Computed values

## chlorinated m-HfO₂(1̄11), Cl areal density 9.2 × 10¹⁴ cm⁻², top Hf atom (originally bonded to 4 O and 3 Cl) carrying 4 CH3 (the surface has 4 Cl fewer), 1.31 nm² surface cell
r2SCAN+rVV10 results
remark: includes the strain of a crowded layer
q_Bader(Hf): 2.38 e
total ligand charge from Bader analysis: -2.26 e
outward shift of the Hf atom: 2.68 angstrom
length of the shortest bond between Hf and a surface atom: 2.13 angstrom
number of unbroken bonds between the Hf atom and the surface: 1